Computed values

- cubic ordered Mg1.5Zn0.5Co (No. 227): r2SCAN+rVV10 ΔHf 0.03 eV/atom
- monoclinic Ba2SrFeN3 (No. 11): r²SCAN volume 21.4 Å3/atom
- GeBi2Se (I4/mmm): r2SCAN+D4 G 22 GPa, elastic modulus 57 GPa
- Cs2PtAs2 (Cmcm): r²SCAN theoretical density 5.89 g cm⁻³, formation energy ΔEcp relative to the most competing phases -24 meV per atom, energy of cohesion 3.21 eV/atom
- tetragonal Sr2Fe3PoO6 (No. 121): HSE computed E_gap 2.03 eV
- monoclinic FeRuO4 (No. 14): r²SCAN net magnetization 0.00 μB/atom
- orthorhombic Ti3Cr3GaGe2 (No. 62): r²SCAN B0 108 GPa
- YTiNi (P4/nmm): r²SCAN theoretical density 5.59 g cm⁻³, energy of cohesion 4.79 eV/atom, Fermi-level density of states 0.992 per eV per atom
- orthorhombic LuFeC2 (No. 38): GGA-PBEsol net magnetization 0.23 μB/atom
- trigonal GaMo3N5 (No. 157): r²SCAN theoretical density 7.29 g cm⁻³, formation energy ΔEcp relative to the most competing phases 113 meV per atom, energy of cohesion 5.32 eV/atom, Fermi-level density of states 0.15 per eV per atom
- orthorhombic BiAlRuTe5 (No. 31): r2SCAN+rVV10 volume 31.1 Å3/atom
- orthorhombic MgSb2S4 (No. 62), light: 520, lifetime: 1, gap: HSE06, bands: semilocal: a photovoltaic cell's simulation (drift-diffusion, with HSE06's gap and AMSET on r2SCAN's bands) ηPV (520 nm laser illumination) 49.9 %, open-circuit voltage under 520 nm laser illumination 1.43 V, zero-bias spectral responsivity (SR) at a laser wavelength of 520 nm 405 mA/W, fill factor under 520 nm laser illumination 86 %
- rhombohedral BaIn2Bi2 (No. 166): r2SCAN+rVV10 volume 37.4 Å3/atom
- Ba3AlWN5 (P21/c): r²SCAN net magnetization 0.00 μB/atom
- triclinic ordered Hf0.5Ti0.5S3 (No. 2): an optimally tuned hybrid (PBE-based, with a spin-orbit correction) computed optimally tuned hybrid-functional separation between the lowest direct gap and the fundamental gap 0.02 eV
- hexagonal Pb3S (No. 193): r2SCAN+rVV10 volume 28.5 Å3/atom